monoclinic Mn₆W₂MoSi₃ in C2/m, monoclinic / SCAN (remark: doubtful: it includes the strain energy of another functional's geometry) / energy of mixing from WMn2Si and MoMn2Si in the P4/mmm structure -0.076 meV/atom